Calculations on the reaction Ru(EtCp)2 → C14H17Ru* + H* (by C-H scission; Ru(EtCp)2 = bis(ethylcyclopentadienyl)ruthenium) at a full inhibitor layer of butyl(dimethylamino)dimethylsilane (bound by SiMe2(nBu)(NMe2) → SiC8H20N* + ½ H2; 1.9 per nm²), less one molecule per cell, on bare ruthenium(0001) (supercell area of 1.57 nm²) with r2SCAN+rVV10 (remark: not checked against measurements; the inhibitors move aside, over an unknown barrier) yield a ΔE_r for forming the adsorbed products from the non-interacting reactants of -2.87 eV. Calculations on the reaction O-H* + MoO2Cl2 → O-MoO2Cl* + HCl at a full inhibitor layer of (dimethylamino)trimethylsilane (bound by SiMe3(NMe2) + H* → SiC3H9* + C2H7N; 3.1 per nm²) on hydroxylated monoclinic HfO2(-111) surface with 2.3 terminal and 2.3 bridging OH groups per nm² (supercell area of 1.31 nm²) with rev-vdW-DF2//r2SCAN+rVV10 (remark: not checked against measurements) yield an E(separated products) − E(separated reactants) of 1.61 eV. With rev-vdW-DF2//r2SCAN+rVV10, we obtain for the reaction [C7H5O2]* + MoCl5 → Cl* + [C7H5O2]MoCl4* at a full inhibitor layer of benzoic acid (bound by PhCOOH → C7H5O2* + ½ H2; 2.0 per nm²) on bare tungsten(110) (supercell area of 1.48 nm²) (remark: not checked against measurements) a ΔE_r for forming the adsorbed products from the non-interacting reactants of -1.38 eV. With optB88-vdW//r2SCAN+rVV10, we obtain for the reaction N-H* + Hf(NMe2)4 → N-Hf(NMe2)3* + HNMe2 (Hf(NMe2)4 = tetrakis(dimethylamido)hafnium) at a full inhibitor layer of (3-aminopropyl)triethoxysilane (bound by APTES → SiC9H22NO3* + H*; 1.7 per nm²) on a-Si3N4 slab terminated by NH2 (4.3 nm⁻²) and NH (4.3 nm⁻²) (supercell area of 1.16 nm²) (remark: not checked against measurements; its edge-sharing tetrahedra may be unusually reactive; one patch of a glass that a learned potential made; the reference layer relaxed to a lower form; the slab has a lower form) a ΔE_r for forming the adsorbed products from the non-interacting reactants of -1.38 eV. Calculations on the reaction RuCpEt(CO)2 → Ru(C5H5)Et(CO)* + CO (RuCpEt(CO)2 = dicarbonyl(cyclopentadienyl)(ethyl)ruthenium) at a full inhibitor layer of bis(dimethylamino)dimethylsilane (bound by SiMe2(NMe2)2 + H* → SiC4H12N* + C2H7N; 2.1 per nm²) on amorphous SiO2 with 4.1 OH per nm² (1.45 nm² cell) with optB88-vdW//r2SCAN+rVV10 (remark: not checked against measurements; one patch of a glass that a learned potential made; the slab has a lower form) yield a ΔE_r for forming the adsorbed products from the non-interacting reactants of 1.61 eV and an E(separated products) − E(separated reactants) of 1.82 eV. With RPBE//r2SCAN+rVV10, we obtain for the reaction Ru(dmbd)(CO)3 → C9H9O3Ru* + H* (by C-H scission, with the H going to the surface's N; Ru(dmbd)(CO)3 = tricarbonyl(2,3-dimethylbutadiene)ruthenium) on bare cubic TaN(100), distorted (supercell area of 1.54 nm²) (remark: not checked against measurements; a structure isn't fully relaxed; its electronic state is in doubt; the ideal slab's distortion is peculiar to this cell) a ΔE_r for forming the adsorbed products from the non-interacting reactants of 0.22 eV. Calculations on the reaction Ru(cymene)(chd·H)* + H2 → Ru(chd·H)(H2)* + cymene (with the co-reactant's H-H bond parted) on AlN(0001), with NH2 on three in four of the top Al atoms and NH3 on the rest, carrying the product of N-H* + Ru(cymene)(chd) → N-Ru(cymene)(chd·H)* (supercell area of 1.00 nm²) with optB88-vdW//r2SCAN+rVV10 (remark: not checked against measurements; the polar slab has an unscreened field; the precursor's own reaction is doubtful; the reference surface relaxed to a lower form) yield a ΔE_r for forming the adsorbed products from the non-interacting reactants of -1.03 eV, an E(separated products) − E(separated reactants) of -0.12 eV and a product desorption energy of 0.92 eV. Calculations on the reaction MoCl3(μ-O)* + H2 → MoHCl2(μ-O)* + HCl on Si(100)-(2×1), with one H on each dimer atom, carrying the product of MoOCl4 → MoOCl3* + Cl* (opening one of the surface's Si-Si bonds) (supercell area of 1.18 nm²) with rev-vdW-DF2//r2SCAN+rVV10 (remark: not checked against measurements; the precursor's own reaction is doubtful) yield an E(separated products) − E(separated reactants) of 0.95 eV. With r2SCAN+rVV10, we obtain for the reaction HfCl4 → HfCl3* + Cl* at a full inhibitor layer of benzoic acid (bound by PhCOOH → C7H5O2* + ½ H2; 5.4 per nm²), less one molecule per cell, on bare copper(111) (supercell area of 1.48 nm²) (remark: not checked against measurements; the inhibitors move aside, over an unknown barrier) a ΔE_r for forming the adsorbed products from the non-interacting reactants of -0.56 eV. Calculations on the reaction O-H* + Hf(NMe2)4 → O-Hf(NMe2)3* + HNMe2 (Hf(NMe2)4 = tetrakis(dimethylamido)hafnium) on Si0.5Ge0.5(100) whose mixed Si-Ge dimers bear OH on Si and H on Ge, on alternating sides of the row (supercell area of 1.22 nm²) with optB88-vdW//r2SCAN+rVV10 (remark: not checked against measurements; one random arrangement of the alloy) yield a ΔE_r for forming the adsorbed products from the non-interacting reactants of -2.41 eV, an E(separated products) − E(separated reactants) of -1.59 eV and a product desorption energy of 0.81 eV. With rev-vdW-DF2//r2SCAN+rVV10, we obtain for the reaction Ru(EtCp)2 → C14H17Ru* + H* (by C-H scission, on the surface's metal atoms; Ru(EtCp)2 = bis(ethylcyclopentadienyl)ruthenium) at a full inhibitor layer of butanethiol (bound by BuSH → C4H9S* + ½ H2; 5.0 per nm²), less one molecule per cell, on Mo(110), with half a layer of O in threefold hollows (2×1) (1.82 nm² cell) (remark: not checked against measurements; the reference layer relaxed to a lower form) a ΔE_r for forming the adsorbed products from the non-interacting reactants of 1.70 eV. Calculations on the reaction C4H9S* → C4H8 + SH* at a full inhibitor layer of butanethiol (bound by BuSH → C4H9S* + H*; 3.6 per nm²) on clean CoSi2(111) whose top three atomic planes are Si, Co and Si, in that order (supercell area of 1.10 nm²) with rev-vdW-DF2//r2SCAN+rVV10 (remark: r2SCAN+rVV10 missed its lab check on layers' densities and losses) yield a heat of reaction at the DFT energy level (ΔE), to adsorbed products of 0.35 eV, a ΔE_r (gaseous product desorbed) of 1.32 eV and a product desorption energy of 0.97 eV. With ωB97M-V//r2SCAN+rVV10, we obtain for the reaction Ru(CO)3(chd·H)* + H2 → Ru(CO)2(chd·H)(H2)* + CO on amorphous TiO2 with 4.1 OH per nm², carrying the product of O-H* + Ru(chd)(CO)3 → O-Ru(CO)3(chd·H)* (supercell area of 1.46 nm²) (remark: not checked against measurements; one patch of a glass that a learned potential made) a ΔE_r for forming the adsorbed products from the non-interacting reactants of 0.56 eV, an E(separated products) − E(separated reactants) of 0.73 eV and a product desorption energy of 0.17 eV. Calculations on the reaction HfCp(OMe)3 → Hf(OMe)3* + C5H5* (HfCp(OMe)3 = (cyclopentadienyl)trimethoxohafnium) on bare C54-TiSi2(001) (1.57 nm² cell) with optB88-vdW//r2SCAN+rVV10 (remark: not checked against measurements; other bonds change too; the slab has a lower form) yield a ΔE_r for forming the adsorbed products from the non-interacting reactants of -3.19 eV. Calculations on the reaction MoO2Cl2 → MoOCl2* + O* on bare rhodium(111) (supercell area of 0.99 nm²) with optB88-vdW//r2SCAN+rVV10 (remark: not checked against measurements; its electronic state is in doubt; r2SCAN+rVV10's magnetism here may be an artefact) yield a ΔE_r for forming the adsorbed products from the non-interacting reactants of -1.44 eV. With HSE06-D3(BJ)//r2SCAN+rVV10, we obtain for the reaction O-H* + Ru(EtCp)2 → O-Ru(EtCp)* + EtCpH (Ru(EtCp)2 = bis(ethylcyclopentadienyl)ruthenium) at a full inhibitor layer of pyridine (bound by pyridine → C5H4N* + H*; 2.0 per nm²), less one molecule per cell, on amorphous MoO3 with 4.1 OH per nm² (a model of molybdenum's native oxide) (1.46 nm² cell) (remark: not checked against measurements; a structure isn't fully relaxed; one patch of a glass that a learned potential made) a ΔE_r for forming the adsorbed products from the non-interacting reactants of 0.58 eV. With r2SCAN+rVV10, we obtain for the reaction Hf(OiPr)4 → Hf(OiPr)3* + OiPr* (Hf(OiPr)4 = tetraisopropoxohafnium) on bare platinum(111) (supercell area of 1.67 nm²) (remark: not checked against measurements; its electronic state is in doubt) a ΔE_r for forming the adsorbed products from the non-interacting reactants of -2.25 eV. Calculations on the reaction Ru(EtCp)2 → C14H17Ru* + H* (by C-H scission, on the surface's metal atoms; Ru(EtCp)2 = bis(ethylcyclopentadienyl)ruthenium) at a full inhibitor layer of benzaldehyde (bound by benzaldehyde → benzaldehyde*; 2.2 per nm²), less one molecule per cell, on bare TiN(100) surface (supercell area of 1.78 nm²) with optB88-vdW//r2SCAN+rVV10 (remark: not checked against measurements; its electronic state is in doubt; other bonds change too) yield a ΔE_r for forming the adsorbed products from the non-interacting reactants of -0.64 eV. Calculations on the reaction Si-H* + Hf(MeCp)2Me(OMe) → Si-OMe* + HfH(MeCp)2Me (Hf(MeCp)2Me(OMe) = methoxo(methyl)bis(methylcyclopentadienyl)hafnium) on hydrogen-terminated 4H-SiC(0001) surface with one H bonded to each topmost Si (supercell area of 0.98 nm²) with rev-vdW-DF2//r2SCAN+rVV10 (remark: not checked against measurements; on the hexagonally stacked one of this polytype's two terraces) yield a ΔE_r for forming the adsorbed products from the non-interacting reactants of -0.09 eV, an E(separated products) − E(separated reactants) of 0.53 eV and a product desorption energy of 0.62 eV. Calculations on the reaction Mo(C6H6)* + H2 → Mo(H2)* + C6H6 on amorphous WO3 with 4.1 OH per nm² (a model of tungsten's native oxide), carrying the product of Mo(C6H6)2 → Mo(C6H6)* + C6H6 (supercell area of 1.46 nm²) with optB88-vdW//r2SCAN+rVV10 (remark: not checked against measurements; one patch of a glass that a learned potential made; the precursor's own reaction is doubtful; the reference surface relaxed to a lower form) yield an E(separated products) − E(separated reactants) of 1.18 eV. Calculations on the reaction O-H* + HfCp2Cl2 → O-Hf(C5H5)2Cl* + HCl (HfCp2Cl2 = dichlorobis(cyclopentadienyl)hafnium) on disordered RuO2/Ru(0001) with 3.8 OH nm⁻², a stand-in for ruthenium's native oxide (supercell area of 1.57 nm²) with optB88-vdW//r2SCAN+rVV10 (remark: not checked against measurements; its electronic state is in doubt; one patch of a glass that a learned potential made) yield a ΔE_r for forming the adsorbed products from the non-interacting reactants of -1.11 eV, an E(separated products) − E(separated reactants) of -0.55 eV and a product desorption energy of 0.56 eV. Calculations on the reaction MoCl5 → MoCl4* + Cl* at a full inhibitor layer of trimethoxy(propyl)silane (bound by Si(nPr)(OMe)3 + H* → SiC5H13O2* + CH4O; 1.6 per nm²), less one molecule per cell, on amorphous Ta2O5 with 4.7 OH per 100 Å² of surface (supercell area of 1.27 nm²) with rev-vdW-DF2//r2SCAN+rVV10 (remark: not checked against measurements; in the adsorbed product the ligand only bridges to the surface; one patch of a glass that a learned potential made; the slab has a lower form) yield a ΔE_r for forming the adsorbed products from the non-interacting reactants of -1.21 eV. With r2SCAN+rVV10, we obtain for the reaction Ru(CO)3(C4H5)* + H2 → Ru(CO)2(C4H5)(H2)* + CO on wurtzite CoO(0001) with 5.7 bridging OH per nm² (a model of cobalt's native oxide), carrying the product of Ru(tmm)(CO)3 → C7H5O3Ru* + H* (by C-H scission, and then H2O leaves to the gas, taking the surface's OH with it) (1.40 nm² cell) (remark: not checked against measurements; the precursor's own reaction is doubtful) a ΔE_r for forming the adsorbed products from the non-interacting reactants of 1.11 eV, an E(separated products) − E(separated reactants) of 1.61 eV and a product desorption energy of 0.50 eV. With rev-vdW-DF2//r2SCAN+rVV10, we obtain for the reaction Ru(EtCp)2 → C14H17Ru* + H* (by C-H scission; Ru(EtCp)2 = bis(ethylcyclopentadienyl)ruthenium) on bare iridium(111) (supercell area of 1.02 nm²) (remark: not checked against measurements) an E(adsorbed products) − E(separated reactants), with the surface annealed of -2.24 eV.